We ran DFT (LDA) on L1₀-ordered AgAu (remark: doubtful: it includes the strain energy of another functional's geometry) and found that its enthalpy of mixing ΔH_mix with respect to pure Fm-3m gold and Fm-3m silver is -66.85 meV per atom.